a Si vacancy near the interface of Hf0.5Zr0.5O2/SiO2 on Si(001), 1.7 Å into the Si from interface 1, the upper (001) face of Si against SiO2, at a site bonded to 4 Si
functional: hybrid DFT (HSE06)
remark: one site in one model; one charge is only metastable; a nearby site is lower; a lower state of another sort isn't counted; the defect moves or rebonds away from this site; includes a wider rearrangement of the stack; this method missed its lab check
E(+2/+1) − EV, with EV of Si: -0.04 eV
energy from the +2/+1 defect level up to the conduction band minimum of silicon: 1.16 eV
defect level (+2/+1) above EV of a-SiO2: 3.93 eV
CTL (+2/+1) depth below the a-SiO2 CBM: 3.54 eV
defect level (+2/+1) above EV of a-Hf0.5Zr0.5O2: 3.07 eV
CTL (+2/+1) depth below the a-Hf0.5Zr0.5O2 CBM: 2.24 eV

bixbyite In2O3 (space group Ia-3), Te_O, N↑ − N↓ equivalent to 1 μB at q = +1 and 0 μB at q = 0
functional: DFT (r2SCAN)
remark: one charge is never the lowest (negative U); the host also self-traps holes; from an extrapolated curve; such barriers missed their lab check, and real ones can be far lower
Marcus-theory energy barrier to hole capture, initial charge 0: 0.13 eV

gallium zinc oxide (amorphous, 5 Ga per 1 Zn), O atom (bonded to 2 Ga and 2 Zn; to 2 Ga and 1 Zn without the defect; 2.45 Å from the defect) at interstitial H (charge -1; as a hydroxyl; nearest metals Zn at 2.5 Å, Ga at 2.5 Å, Ga at 2.5 Å, Ga at 2.6 Å and Ga at 2.8 Å)
functional: DFT (r2SCAN)
remark: not checked against measurements; a learned potential made the glass; metals trap two of the electrons; includes a lasting rearrangement of the glass; without the cell's charged background, about 0.2 eV higher per unit of positive charge; with the core hole its sign may differ
initial-state O 1s core-level shift (CLS) from the mean O binding energy in the defect-free film: -0.41 eV
initial-state ΔBE(O 1s) vs. the same atom without the defect: -0.17 eV

In-Ga-Zn oxide (amorphous, 1:1:4 metal atomic ratio), O atom (bonded to 4 Zn; 3.80 Å from the defect) at interstitial H (charge -1; as a hydroxyl; nearest metals Zn at 2.5 Å, Zn at 2.5 Å, Zn at 2.5 Å, Zn at 2.8 Å and Ga at 3.2 Å)
functional: DFT (r2SCAN)
remark: not checked against measurements; a learned potential made the glass; it may ionize in a larger cell; metals trap two of the electrons, and in HSE06 such forms are almost never as stable as charge +1; without the cell's charged background, about 0.2 eV higher per unit of positive charge; with the core hole its sign may differ
initial-state O 1s core-level shift (CLS) from the mean O binding energy in the defect-free film: -0.27 eV
initial-state ΔBE(O 1s) vs. the same atom without the defect: 0.07 eV

the reaction Pt(MeCp)(CH3)* → Pt(MeCp)* + CH3* on Pt(111)
functional: harmonic transition-state theory on r2SCAN+rVV10//rev-vdW-DF2
remark: the same calculation in rev-vdW-DF2 missed its lab check on barriers; an adsorbate's ring lies on the surface, and has nearly left its metal
log10(kf/s⁻¹) at 200 °C: 7.0
log10(kf/s⁻¹) at 300 °C: 8.0
log10(kf/s⁻¹) at 400 °C: 8.7

HfO2 (space group Pca21), W on Hf's site, charge +1, spin 1/2, about C1 symmetry, nucleus: O with 1 W at 2.01 Å and 3 Hf at 2.15 to 2.36 Å, 2.01 Å from the atom with the most spin
functional: r2SCAN on HSE06 geometries
remark: the electron may be partly the host's own; in a test radical the isotropic part was over 25% off the all-electron value
¹⁷O Fermi contact term: -0.96 MHz
anisotropic ¹⁷O hyperfine coupling constant b (A∥ = a + 2b): -3.91 MHz

HfZrO4 (space group Pc), Sc on Hf's site next to W on Hf's site, polar orthorhombic phase, Hf and Zr in alternate (001) planes, charge 0, spin 1/2, about C1 symmetry, nucleus: W with 7 O at 1.94 to 2.23 Å, part of the defect and with the most spin
functional: hybrid DFT (HSE06)
remark: transition-metal guests' couplings missed their lab check; the orbital term is left out, and may be large; the isotropic part lacks core polarization; in a test radical the isotropic part was over 25% off the all-electron value
anisotropic ¹⁸³W hyperfine coupling constant b (A∥ = a + 2b): -35.5 MHz

Q³ α-cristobalite SiO2(101) surface (4.9 SiOH nm⁻²), band of the O-H stretch of weakly hydrogen-bonded OH bonded to Si (the lower in wavenumber of 2 such; one mode per cell) at the reacting site before the step O-SiMe3* + MoO2Cl2 → O-MoO2Cl* + SiMe3Cl (earlier: SiMe3(NMe2) binds at O-H and loses NMe2 as HNMe2), cell covering 1.6 square nanometres
functional: r2SCAN+rVV10
remark: such values missed their lab check in r2SCAN+rVV10
harmonic frequency: 3696 cm^-1
harmonic frequency with H replaced by D: 2692 cm^-1

interstitial Rh in a-SiCN:H with 21 at.% H, averaged over the lowest-energy site in each cell
functional: HSE06 on r2SCAN geometries
remark: not checked against measurements; the glass is a bond-switching model; the guest binds to a flaw of the glass in some cells
trap level Et − Ev (+3/+1): 0.68 eV
trap level Et − Ev (+1/−1): 1.36 eV

bare GaAs(110), C atom (bonded to 3 H and C; one of 4 alike) of intact adsorbed Si(OEt)4, coverage 0.74 per nm²
functional: r2SCAN ΔSCF on r2SCAN+rVV10 geometries
remark: its lab check passed, but had no case like this
C 1s BE (vs. E_vac of the adsorbate-free surface, one-point calibration to experiment): 290.44 eV

H interstitial in amorphous In-W-O (In:W = 5:1), 165-atom supercell, sample 3, EF at the CBM, referenced to ½H2
functional: DFT (r2SCAN)
remark: a learned potential made the glass; the activation energy is too high, to judge by measurements on In-Ga-Zn oxides
formation plus migration energy for long-range diffusion, from the lowest-energy site, charge state +1: 0.27 eV

gas-phase dissociation Mg(OH)(OtBu) → Mg(OtBu) + OH
functional: CCSD(T)//ωB97X-D3(BJ)
remark: not checked against measurements
dissociation energy at 0 K: 4.70 eV